Calculated properties

Calculations on Ra2FePdO6 (space group R3m) with r2SCAN+U yield a calculated density of 8.32 g/cm³ and an energy relative to competing phases of 13 meV per atom.
With GGA-PBE, we obtain for monoclinic PbI2 (space group C2/m, no. 12) a calculated density of 5.23 g/cm³, an energy relative to competing phases of 83 meV per atom and a cohesive energy per atom of 2.45 eV atom⁻¹. When PbI2 (P-3m1) is measured, the density is 6.16 g/cm³ (specific gravity) and the cohesive energy is 1.97 eV per atom.